Simulation summary

solid Zr(C5H9N2)4 (C5H9N2 has SMILES CC(=N)C=C(C)[NH-]), molecular crystal, space group P21/c, 8 formula units per primitive cell
functional: rev-vdW-DF2
mean Zr-N bond length: 2.303 Å
shortest intermolecular C-H contact: 2.67 Å
shortest intermolecular N-H contact: 2.63 Å
shortest intermolecular C-C contact: 3.37 Å
shortest intermolecular Zr-C contact: 4.39 Å